Calculated properties

Be6ZnCdO8 (space group Imm2) was studied in MACE-MPA-0+D3(BJ) (machine-learned potential), where its mean atomic volume equals 9.0 A^3/atom.
Within AM05, a nanosheet of hexagonal boron nitride (BN) (space group #187) (N = 2 layers) (remark: doubtful) is found to have an ionization potential of 5.95 eV.
Within HSE06@PBE, a nanosheet of rhombohedral ordered AlTe0.5Se0.5 (space group #160) (N = 3 layers) (remark: doubtful) is found to have an EA of 3.54 eV.
A nanosheet of α-platinic oxide (space group #164) (N = 3 layers) was studied in HSE06@PBE, where its EA equals 5.17 eV.